Compound	Symmetry	System	Method	Remark	Result
CuPt2Nb	No. 47	-	r2SCAN	-	minimum optical phonon frequency ω_min at the Γ point (imaginary modes negative) 100.4 cm⁻¹
Y2MgF8	No. 12	+3% [010] uniaxial strain, lateral dimensions fixed	PBEsol	-	minimum optical phonon frequency ω_min at the Γ point (imaginary modes negative) 108.2 cm⁻¹; mean clamped-ion dielectric constant 2.368; mean long-wavelength refractive index 1.539
NaBiF4 (sodium bismuth fluoride)	No. 123	-	PBEsol	doubtful	minimum optical phonon frequency ω_min at the Γ point (imaginary modes negative) 103.7 cm⁻¹
AlPt5Ge	No. 123	-	PET-OMat-S (machine-learned potential)	-	minimum optical phonon frequency ω_min at the Γ point (imaginary modes negative) 64.08 cm⁻¹